Computed values

## CsRb(NH2)2 (Pm)
r²SCAN+rVV10 results
mean Bader basin volume (Cs): 36.2 Å³
mean Bader basin volume (Rb): 28.9 Å³
mean Bader basin volume (N): 21.4 Å³
mean Bader basin volume (H): 4.8 Å³

## graphitic ZnO
r²SCAN results
electron density of states mass: 0.22 m_e
effective density of conduction states at 300 K: 2.5e+18 per cm³
distance to the next conduction band: 4.09 eV
hole mass: 1.1 m_e
hole density of states mass: 6.2 m_e
effective density of valence states at 300 K: 3.8e+20 per cm³
experiment: ZnO (P63mc): hole mass 0.59 m_e (overall value)

## RbCuPdS5 (P21/m)
r²SCAN results
mean electron effective mass: 2.30 m_e

## tetragonal Co2Y3B2N3 (I4/mmm, #139)
r²SCAN results
bulk modulus: 199 GPa

## rhombohedral Al3Cu4 (R-3, #148)
r²SCAN results
formation energy: -0.21 eV/atom

## tetragonal SeO2 (P41212, #92)
r²SCAN results
mean Bader basin volume (Se): 14.0 Å³
mean Bader basin volume (O): 15.1 Å³

## orthorhombic Pt6Mg5Ge (Cmmm, #65)
r²SCAN results
width of hyperbolic range: 0.00 eV
mean interband ε2 from 800 to 2500 nm: 30

## orthorhombic Pu2CoCuO8 (Cmmm, #65)
r²SCAN+U results
electron mass (along c): 1.8 m_e
electron mass (along a): 7.4 m_e

## rhombohedral AcCmN2 (R-3m, #166)
r²SCAN results
formation energy: -1.36 eV/atom

## monoclinic ZnGeN2 (P21/c, #14)
r²SCAN results
elastic constant (C11): 244 GPa
elastic constant (C12): 113 GPa
elastic constant (C13): 98.3 GPa
elastic constant (C22): 274 GPa
elastic constant (C23): 130 GPa
elastic constant (C33): 333 GPa

## SrGa2Te2Se2 (Cccm)
r²SCAN+rVV10 shifted to the HSE06 gap results
refractive index at long wavelengths: 2.63
electronic permittivity: 6.91
refractive index at 589 nm: 2.90
birefringence at long wavelengths: 0.374
birefringence at 589 nm: 0.508
onset of direct absorption at 1 per μm: 2.70 eV

## tetragonal Al2InPt9 (P4/mmm, #123)
r²SCAN results
interband ε2 (0.5 eV): 25
interband ε2 (0.75 eV): 21
interband ε2 (1 eV): 26
interband ε2 (1.25 eV): 26
interband ε2 (1.5 eV): 24
interband ε2 (2 eV): 38